Calculated properties

tetragonal CaRh₂Al₂ intermetallic in P4/mbm, (100) face, 7.4 Å thick layer; DFT-r2SCAN; computed band gap 0.00 eV
trigonal Cr₂PdTe₆ (chromium palladium telluride) in P3̄1m; DFT-r2SCAN; computed band gap 0.00 eV
hexagonal La₃RhAg₂In₃ intermetallic in P6̄2m, (101̄0) face, 6.5 Å thick layer; PBEsol+DMFT; computed band gap 0.00 eV
Fe2CoNi5 in Cmmm; DFT-HSE06; computed band gap 0.00 eV